DFT results

Ti$_{2}$NiSi$_{2}$ (space group P4/mbm) by DFT (r2SCAN) => E$_{form}$ -0.77 eV/atom
AsFCl2 (space group No. 8) by r2SCAN+D3(BJ) (remark: doubtful: it relaxed to a cell whose proportions differ from the given one's by over 8%) => electron effective mass 1.11 m_0
Cr$_{3}$Al (space group Pm-3n) by AM05 => calculated energy gap 0.00 eV
PbSiGe$_{2}$ (space group C2/m) by hybrid DFT (HSE06) => E$_{form}$ 0.21 eV/atom